First-principles data

[DFT (r2SCAN)] cubic B6 Nd1 (Pm-3m), interstitial H (remark: 4f moments left out): E_bind (single H interstitial) = -1.54 eV, volume change on inserting one H atom = 3.4 Å³, change in the cell's net magnetic moment due to a single hydrogen interstitial = 0.00 Bohr magnetons
[DFT (r2SCAN)] cubic In3 Lu1 (Pm-3m), interstitial H: E_bind (single H interstitial) = -0.69 eV, volume change on inserting one H atom = 6.9 Å³, change in the cell's net magnetic moment due to a single hydrogen interstitial = 0.00 Bohr magnetons
[DFT (r2SCAN)] tetragonal Ni4 Pt1 (I4/m), interstitial H: E_bind (single H interstitial) = -0.26 eV, volume change on inserting one H atom = 2.9 Å³, change in the cell's net magnetic moment due to a single hydrogen interstitial = -0.62 Bohr magnetons, total moment difference M_tot(host) − M_tot(host + one H atom) = 0.62 Bohr magnetons
[DFT (r2SCAN)] cubic Ni1 Rh3 (Pm-3m), interstitial H: E_bind (single H interstitial) = -0.16 eV, volume change on inserting one H atom = 2.1 Å³, change in the cell's net magnetic moment due to a single hydrogen interstitial = -0.32 Bohr magnetons, total moment difference M_tot(host) − M_tot(host + one H atom) = 0.32 Bohr magnetons
[r2SCAN+U] Fe2GaV3O12 (Cmcm), interstitial H: E_bind (single H interstitial) = 0.47 eV, volume change on inserting one H atom = 4.9 Å³, change in the cell's net magnetic moment due to a single hydrogen interstitial = 1 Bohr magnetons
[DFT (r2SCAN)] cubic Al1 N8 Ti7 (Fm-3m), interstitial H: E_bind (single H interstitial) = -2.23 eV, volume change on inserting one H atom = 3.0 Å³, change in the cell's net magnetic moment due to a single hydrogen interstitial = 0.00 Bohr magnetons
[DFT (r2SCAN)] tetragonal Ga1 Ir9 Si3 Zn5 (P4mm), interstitial H: E_bind (single H interstitial) = -0.70 eV, volume change on inserting one H atom = 4.4 Å³, change in the cell's net magnetic moment due to a single hydrogen interstitial = 0.00 Bohr magnetons
[DFT (r2SCAN)] β-Si3N4 (P63/m), interstitial H (remark: in a cell of 28 atoms): E_bind (single H interstitial) = -2.43 eV, volume change on inserting one H atom = 0.5 Å³
[DFT (r2SCAN)] tetragonal ordered PdIn0.5Ga0.5 (P4/mmm), interstitial H: E_bind (single H interstitial) = -0.99 eV, volume change on inserting one H atom = 6.1 Å³, change in the cell's net magnetic moment due to a single hydrogen interstitial = 0.00 Bohr magnetons
[r2SCAN+U] Ca3Mo2Si3O12 (Ia-3d), interstitial H: E_bind (single H interstitial) = -1.63 eV, volume change on inserting one H atom = 2.2 Å³, change in the cell's net magnetic moment due to a single hydrogen interstitial = 1 Bohr magnetons
[DFT (r2SCAN)] orthorhombic Fe5 Ge1 Si2 (Cmcm), interstitial H: E_bind (single H interstitial) = -0.25 eV, volume change on inserting one H atom = -1.7 Å³, change in the cell's net magnetic moment due to a single hydrogen interstitial = 1.87 Bohr magnetons, total moment difference M_tot(host) − M_tot(host + one H atom) = -1.87 Bohr magnetons
[DFT (r2SCAN)] tetragonal Ca1 Mg7 Sc1 Sn1 (P4/mmm), interstitial H: E_bind (single H interstitial) = 0.92 eV, volume change on inserting one H atom = 0.9 Å³, change in the cell's net magnetic moment due to a single hydrogen interstitial = 1.6 Bohr magnetons
[DFT (r2SCAN)] orthorhombic B1 Cr1 (Pnma), interstitial H (remark: in a cell of 32 atoms): E_bind (single H interstitial) = -0.92 eV, volume change on inserting one H atom = 2.8 Å³
[DFT (r2SCAN)] TiNb2B6 (P6/mmm), interstitial H: E_bind (single H interstitial) = -1.87 eV, volume change on inserting one H atom = 2.2 Å³
[DFT (r2SCAN)] rhombohedral Al2 Nd1 O6 Sm1 (R32), interstitial H (remark: 4f moments left out): E_bind (single H interstitial) = -3.69 eV, volume change on inserting one H atom = 4.9 Å³, change in the cell's net magnetic moment due to a single hydrogen interstitial = 0.00 Bohr magnetons
[DFT (r2SCAN)] rhombohedral Mg23 Nd3 Y3 (R3m), interstitial H (remark: 4f moments left out): E_bind (single H interstitial) = 0.82 eV, volume change on inserting one H atom = 0.6 Å³, change in the cell's net magnetic moment due to a single hydrogen interstitial = 0.00 Bohr magnetons